Q: What does BEEF-vdW give for a neutral vacant Li site in LiPd2 (Fd-3m) (24-atom cell, Li-rich) (remark: doubtful)?
A: The formation energy is 2.27 eV.

Q: What does DD-r²SCANH give for S substituting for O (5-fold site) in palmierite-type Ba3Nb2O8 (R-3m) (3.12% S)?
A: The calculated maximum gap around the Fermi energy is 6.589 eV and the calculated E_gap (HOMO-LUMO) is 6.589 eV.

Task: estimate the r2SCAN meta-GGA result for an I substitutional on Se in AgAl3As2Se2 (P-4m2) (25% I).
Answer: unit cell dimension a 4.039 angstrom, cell parameter along the c axis 12.13 angstrom, average distance from the dopant site to its 4 nearest neighbors 2.962 angstrom and atomic volume change ΔΩ/Ω_0 4.004 %

Task: estimate the r²SCAN+D3(BJ) result for the neutral N self-interstitial in Sc8CN3S3 (R-3m) (30-atom cell).
Answer: mean density of states in a window of roughly ±0.4 eV centred on E_F 0.283 states/eV per atom